{"compound": "Ga4Al6P2Sb3As5", "space_group": "C2", "method": "MACE-MPA-0 (machine-learned potential)", "bulk modulus B_0 [GPa]": 67}
{"compound": "(100)-oriented La8Al2Ge surface", "space_group": "C2/m", "system": "t_film = 8.8 Å", "method": "LDA", "vacuum work function [eV]": 2.93}
{"compound": "W3ReS7Se", "space_group": "P3m1", "system": "F substituting for S (site 7 of 7), 1 in 21", "method": "HSE06+D3(BJ)", "N(E) within ~0.4 eV of E_F [states/eV per atom]": 0.210}
{"compound": "MnCu3Al4", "space_group": "P4/mmm", "method": "r2SCAN+rVV10", "N(E) within ~0.4 eV of E_F [states/eV per atom]": 0.273, "DOS spin polarization near E_F [%]": -16.82, "largest on-site spin moment [μ_B]": 3.076}
{"compound": "In3AlNP3", "space_group": "R3m", "system": "neutral vacancy on the Al sublattice (site 2 of 2), 48-atom simulation cell, with respect to the elemental phases", "method": "LDA", "remark": "doubtful: it includes the strain energy of another functional's geometry", "formation energy E_f [eV]": 3.37}
{"compound": "ZnHg2Se2Te", "space_group": "P1", "method": "r²SCAN", "volume per atom [Å^3/atom]": 29.1}
{"compound": "Rh5Co8Ni3", "space_group": "P3m1", "system": "Pt substituting for Co (site 1 of 8), 12.5% Pt", "method": "GGA-PBEsol", "N(E) within ~0.4 eV of E_F [states/eV per atom]": 1.192, "DOS spin polarization near E_F [%]": -26.59, "net spin magnetization integrated over the cell [μ_B]": 16.04, "largest on-site spin moment [μ_B]": 1.873}
{"compound": "Ce4Rh12Si", "space_group": "Im-3m", "system": "neutral vacancy on the Ce sublattice, supercell size: 34 atoms", "method": "r2SCAN+rVV10", "N(E) within ~0.4 eV of E_F [states/eV per atom]": 0.971}